According to r2SCAN, SnGe<sub>2</sub>N<sub>4</sub> (Imma, No. 74) (+1.5% biaxial strain in the (010) plane) has a total energy per atom referenced to zero strain of 7.782 meV/atom and a mean in-plane stress σ<sub>∥</sub> (positive = tensile) of 7.392 GPa.
At the PBEsol level, NaAgGa<sub>2</sub>S<sub>4</sub> (I-4, No. 82) shows a static dielectric constant κ of 8.7.
At the r2SCAN level, Nb<sub>3</sub>Mo<sub>2</sub>Co (P4/mmm, No. 123) shows an average DOS within approximately ±0.4 eV of the Fermi level of 0.851 states/eV per atom.
At the PBEsol level, Ag<sub>3</sub>PSe<sub>4</sub> (P-43m, No. 215) shows an average volume per atom of 24.3 Å³/atom.
At the r2SCAN level, Sr<sub>4</sub>Mg<sub>4</sub>SiGe<sub>3</sub> (Pm, No. 6) shows an average nearest-neighbor distance around Si (CN = 9) of 3.106 Å and an average nearest-neighbor distance around Ge (CN = 9) of 3.112 Å.
According to optB86b-vdW, Rb2BaThSe4 (P2/m) (remark: doubtful) has a directionally averaged hole effective mass (harmonic mean) of 0.702 m_e.
According to HSE06, 9R-ZnS has a calculated band-gap energy of 3.34 eV. In experiments on ZnS (phase not stated), the band gap is 3.66 eV (direct, bulk).
According to PBEsol, MgHgZn<sub>2</sub>S<sub>4</sub> (I-42m, No. 121) has an average volume per atom of 21.4 Å³/atom.